Calculated properties

At the DFT-LDA level, the neutral C self-interstitial (C<sub>i</sub>) in SnSi<sub>4</sub>C<sub>2</sub>Ge<sub>3</sub> (Cm, no. 8) (simulation box of 30 atoms) shows an electronic density of states near the Fermi level (within about 0.4 eV) of 0.150 states/eV per atom.
According to r2SCAN meta-GGA, ScTiO (P4/nmm, no. 129) has an electronic density of states near the Fermi level (within about 0.4 eV) of 0.777 states/eV per atom.
At the GGA-PBEsol level, Pb<sub>6</sub>Se<sub>5</sub> (C2/m, no. 12) shows a softest optical mode frequency at q = 0 (negative if unstable) of 26.69 cm^-1.
At the r2SCAN meta-GGA level, Mn substituting for Rh in ScRhCuAl (F-43m) (1 in 8) shows an electronic density of states near the Fermi level (within about 0.4 eV) of 0.531 states/eV per atom, an electron spin polarization in an energy window around E<sub>F</sub> of -5.48 %, a cell spin magnetic moment of 4.24 μ_B and a largest on-site spin moment of 3.913 μ_B.
At the r2SCAN meta-GGA level, an Ag-on-Fe substitution (Ag<sub>Fe</sub>) in Fe<sub>2</sub>P<sub>2</sub>O<sub>7</sub> (C2/m, no. 12) (site fraction 1/6) shows a unit-cell parameter a of 6.580 Å, a lattice parameter b of 8.447 Å, a c-axis length of 4.492 Å, an average distance from the dopant site to its 6 nearest neighbors of 2.484 Å and a per-atom volume change ΔV/V<sub>0</sub> of 1.497 %.
At the r2SCAN meta-GGA level, a neutral interstitial Li atom (Li<sub>i</sub>) in InAl<sub>2</sub>BN<sub>4</sub> (P-42m, no. 111) (64-atom supercell, referenced to the pure elements) shows an energy of formation of 1.4 eV.
According to r2SCAN+rVV10, VCo (Pm-3m, no. 221) has a calculated electronic band gap of 0.0 eV.
At the PET-OMat-S (machine-learned potential) level, PtNi<sub>6</sub>(11-20) surface (R-3m, no. 166) (t<sub>film</sub> = 6.4 Å) shows a surface energy γ of 2.2 J/m2.
According to r2SCAN meta-GGA, Pt substituting for Pd in Pd2In3 (P-3m1) (1 in 12) has an electronic density of states near the Fermi level (within about 0.4 eV) of 0.261 states/eV per atom.
At the HSE06 hybrid DFT level, Lu<sub>2</sub>Te<sub>3</sub>(11-20) surface (R-3, no. 148) (t<sub>film</sub> = 14.6 Å) shows a calculated electronic band gap of 1.8 eV.
At the GGA-PBEsol level, K4TlInCl6 (C2/m) shows a Voigt–Reuss–Hill shear modulus of 8.86 GPa, a Young's modulus (Voigt–Reuss–Hill average) of 23.16 GPa, a highest Γ-point phonon frequency of the simulation cell of 150.7 cm^-1, a mixing enthalpy with respect to Immm K<sub>2</sub>TlCl<sub>3</sub> and Immm K<sub>2</sub>InCl<sub>3</sub> of -0.015 meV atom⁻¹, a ν<sub>VRH</sub> of 0.307 and a v<sub>L</sub> (polycrystal) of 3.206 km/s.
According to rMS-RPBEl, RbGaP (C2/m) has an orientationally averaged effective hole mass (harmonic average) of 0.458 m₀.
At the GGA-PBEsol level, the neutral S self-interstitial (S<sub>i</sub>) in Cd<sub>7</sub>HgS<sub>7</sub>Se (R3m, no. 160) (48-atom supercell, referenced to the pure elements) shows an energy of formation of 1.3 eV.
At the r2SCAN+D3(BJ)-ATM level, Mg<sub>2</sub>Zn<sub>3</sub>Se<sub>2</sub>Te<sub>3</sub>(11-20) surface (R3m, no. 160) (t<sub>film</sub> = 4.3 Å) (remark: doubtful: it includes the strain energy of another functional's geometry) shows a surface energy γ of 0.4 J/m2.
According to PET-OMat-S (machine-learned potential), the (100) surface of SrZnGa (Imm2) (6.9 Å film) has a surface energy γ of 0.7 J/m2.
According to r2SCAN meta-GGA, a neutral interstitial H atom (H<sub>i</sub>) in Ag<sub>2</sub>SnSb (P2<sub>1</sub>/m, no. 11) (32-atom supercell, referenced to the pure elements) has an energy of formation of 0.7 eV.
At the r2SCAN meta-GGA level, S substituting for O in AcOH (R-3m) (1 in 8) shows a unit-cell parameter a of 4.306 Å, a c-axis length of 20.83 Å, an average distance from the dopant site to its 4 nearest neighbors of 2.762 Å and a per-atom volume change ΔV/V<sub>0</sub> of 4.855 %.
According to v2-sregTM, Zr<sub>2</sub>FePd(110) surface (P4/mmm, no. 123) (t<sub>film</sub> = 9.0 Å) has an E<sub>vac</sub> − E<sub>F</sub> of 3.9 eV.
According to r2SCAN meta-GGA, Pd<sub>2</sub>AuIn<sub>2</sub> (P4/mbm, no. 127) has a ΔE<sub>f</sub> of -0.4 eV/atom.
At the GGA-PBEsol level, Pd<sub>3</sub>Au<sub>2</sub>Al(010) surface (Cmmm, no. 65) (t<sub>film</sub> = 6.2 Å) shows an E<sub>vac</sub> − E<sub>F</sub> of 5.1 eV.
According to PET-MAD-S 1.6 (machine-learned potential), L12 PtCu<sub>3</sub>(111) surface (t<sub>film</sub> = 10.6 Å) has a surface energy γ of 1.7 J/m2.
According to DFT-LDA, Pd<sub>4</sub>Ge<sub>4</sub>SeS<sub>3</sub> (P1, no. 1) (remark: doubtful: it includes the strain energy of another functional's geometry) has a mixing enthalpy with respect to Pca21 PdGeS and Pca21 PdGeSe of 9.441 meV atom⁻¹.
At the GGA-PBEsol level, CsUAuTe<sub>3</sub>(110) surface (Cmcm, no. 63) (t<sub>film</sub> = 8.4 Å) shows a surface energy γ of 0.4 J/m2.
According to rev-vdW-DF2, ordered Sr<sub>2.5</sub>Ca<sub>0.5</sub>Zn<sub>2</sub>(110) surface (P4/mmm, no. 123) (t<sub>film</sub> = 10.9 Å) has an E<sub>vac</sub> − E<sub>F</sub> of 2.7 eV.